Simulation summary

Nb3Fe2Cu in P4/mmm, on the lattice of Hf3Fe2Cu | PBEsol+DMFT | largest lasting moment of a d shell in the paramagnet 1.100 μB | largest instantaneous moment of a d shell 2.000 μB | mass enhancement of the quasiparticles 2.307
TiIrCoCu in F-43m | PBEsol+DMFT | largest lasting moment of a d shell in the paramagnet 0.491 μB | largest instantaneous moment of a d shell 1.566 μB | mass enhancement of the quasiparticles 1.464
MnTeS<sub>2</sub> in R-3m, +2% biaxial strain in (0001), no Poisson relaxation | PBEsol+DMFT | largest lasting moment of a d shell in the paramagnet 2.771 μB | largest instantaneous moment of a d shell 3.105 μB
In<sub>2</sub>PbFeCl<sub>6</sub> in R-3, -2.4% [11-20] uniaxial strain, lateral dimensions fixed | PBEsol+DMFT | largest lasting moment of a d shell in the paramagnet 3.826 μB | largest instantaneous moment of a d shell 3.851 μB
MnNi<sub>2</sub>In<sub>3</sub> in P4/mmm, at a pressure of 4.5 GPa | PBEsol+DMFT | largest lasting moment of a d shell in the paramagnet 3.026 μB | largest instantaneous moment of a d shell 3.277 μB
Cr2Ir in Cmcm | PBEsol+DMFT | largest lasting moment of a d shell in the paramagnet 0.496 μB | largest instantaneous moment of a d shell 2.119 μB | mass enhancement of the quasiparticles 1.395
TaMnNiRh in I-4m2, uniaxial [001] strain of +0.75% | PBEsol+DMFT | largest lasting moment of a d shell in the paramagnet 2.518 μB | largest instantaneous moment of a d shell 2.962 μB
Mn<sub>5</sub>B<sub>2</sub> in C2/c, uniaxial [010] strain of +1% | PBEsol+DMFT | largest lasting moment of a d shell in the paramagnet 0.853 μB | largest instantaneous moment of a d shell 2.171 μB | mass enhancement of the quasiparticles 1.819
VMo<sub>3</sub> in Fm-3m, at a pressure of 5 GPa | PBEsol+DMFT | largest lasting moment of a d shell in the paramagnet 0.080 μB | largest instantaneous moment of a d shell 1.816 μB | mass enhancement of the quasiparticles 1.125
TiFe3Tl2 in P4/mmm | PBEsol+DMFT | largest lasting moment of a d shell in the paramagnet 2.193 μB | largest instantaneous moment of a d shell 2.502 μB
IrNi<sub>3</sub>Cu<sub>3</sub> in I4mm | PBEsol+DMFT | largest lasting moment of a d shell in the paramagnet 0.330 μB | largest instantaneous moment of a d shell 1.031 μB | mass enhancement of the quasiparticles 1.924
MoAs2 in Cmc21, +1% biaxial strain in the (001) plane | PBEsol+DMFT | largest lasting moment of a d shell in the paramagnet 0.086 μB | largest instantaneous moment of a d shell 1.738 μB | mass enhancement of the quasiparticles 1.115
CoPt5Cu4 in P4/mmm | PBEsol+DMFT | largest lasting moment of a d shell in the paramagnet 1.653 μB | largest instantaneous moment of a d shell 1.914 μB
Mn<sub>23</sub>C<sub>6</sub> in Fm-3m, at a pressure of 6 GPa | PBEsol+DMFT | largest lasting moment of a d shell in the paramagnet 1.110 μB | largest instantaneous moment of a d shell 2.290 μB | mass enhancement of the quasiparticles 1.671
TiTe<sub>2</sub> in C2/m | PBEsol+DMFT | largest lasting moment of a d shell in the paramagnet 0.125 μB | largest instantaneous moment of a d shell 1.554 μB | mass enhancement of the quasiparticles 1.158
KNbS<sub>2</sub> in P-6m2 | PBEsol+DMFT | largest lasting moment of a d shell in the paramagnet 0.028 μB | largest instantaneous moment of a d shell 1.656 μB
W<sub>3</sub>Ta<sub>2</sub>TiAl<sub>2</sub> in Pm | PBEsol+DMFT | largest lasting moment of a d shell in the paramagnet 0.174 μB | largest instantaneous moment of a d shell 1.607 μB | mass enhancement of the quasiparticles 1.031
β-BiFeO<sub>3</sub> in Pnma, at a pressure of 2 GPa | PBEsol+DMFT (remark: not the ground state) | largest lasting moment of a d shell in the paramagnet 4.691 μB | largest instantaneous moment of a d shell 4.719 μB
ZnRhCl<sub>6</sub> in R-3 | PBEsol+DMFT | largest lasting moment of a d shell in the paramagnet 0.304 μB | largest instantaneous moment of a d shell 1.315 μB | mass enhancement of the quasiparticles 1.184
LaNiO3 in R-3c, +1.2% uniaxial strain along [1-100] | PBEsol+DMFT | largest lasting moment of a d shell in the paramagnet 0.537 μB | largest instantaneous moment of a d shell 1.343 μB | mass enhancement of the quasiparticles 2.596
In<sub>6</sub>TaVO<sub>8</sub> in Pmm2, +0.8% (001) biaxial strain | PBEsol+DMFT | largest lasting moment of a d shell in the paramagnet 0.000 μB | largest instantaneous moment of a d shell 1.485 μB
RbCoGaF<sub>6</sub> in P312 | PBEsol+DMFT | largest lasting moment of a d shell in the paramagnet 2.929 μB | largest instantaneous moment of a d shell 2.941 μB
CoAgInBi in Pmn2<sub>1</sub>, uniaxial [100] strain of -1.5% | PBEsol+DMFT | largest lasting moment of a d shell in the paramagnet 0.358 μB | largest instantaneous moment of a d shell 1.411 μB | mass enhancement of the quasiparticles 1.554
Ba<sub>2</sub>CuO<sub>2</sub>F<sub>2</sub> in I4/mmm, at a pressure of 8 GPa | PBEsol+DMFT (remark: doubtful: the run may have ended in a false, metastable or unconverged electronic or spin state) | largest lasting moment of a d shell in the paramagnet 0.581 μB | largest instantaneous moment of a d shell 0.872 μB | mass enhancement of the quasiparticles 6.486
AgCrP<sub>2</sub>S<sub>6</sub> in P2/c, +2.4% [001] uniaxial strain, lateral dimensions fixed | PBEsol+DMFT (remark: not the ground state) | largest lasting moment of a d shell in the paramagnet 3.170 μB | largest instantaneous moment of a d shell 3.372 μB
MnCo<sub>3</sub>Al<sub>2</sub> in P-3m1, uniaxial [0001] strain of +3% | PBEsol+DMFT | largest lasting moment of a d shell in the paramagnet 3.247 μB | largest instantaneous moment of a d shell 3.466 μB
Cr2AuN in Pmmn | PBEsol+DMFT (remark: not the ground state) | largest lasting moment of a d shell in the paramagnet 0.979 μB | largest instantaneous moment of a d shell 2.319 μB | mass enhancement of the quasiparticles 1.881
TiCr<sub>2</sub>AlC<sub>2</sub> in P6<sub>3</sub>/mmc, strained +2.25% in shear between [11-20] and [0001] | PBEsol+DMFT | largest lasting moment of a d shell in the paramagnet 0.580 μB | largest instantaneous moment of a d shell 1.986 μB | mass enhancement of the quasiparticles 1.552
TiNiSi<sub>4</sub> in F222 | PBEsol+DMFT | largest lasting moment of a d shell in the paramagnet 0.087 μB | largest instantaneous moment of a d shell 1.639 μB | mass enhancement of the quasiparticles 1.109
MoCo<sub>3</sub> in R-3m | PBEsol+DMFT | largest lasting moment of a d shell in the paramagnet 0.268 μB | largest instantaneous moment of a d shell 1.772 μB | mass enhancement of the quasiparticles 1.540
A15 Mo<sub>3</sub>Si in Pm-3n | PBEsol+DMFT | largest lasting moment of a d shell in the paramagnet 0.000 μB | largest instantaneous moment of a d shell 1.739 μB | mass enhancement of the quasiparticles 1.093
MnRu<sub>2</sub>In<sub>3</sub> in P4/mmm | PBEsol+DMFT | largest lasting moment of a d shell in the paramagnet 3.266 μB | largest instantaneous moment of a d shell 3.450 μB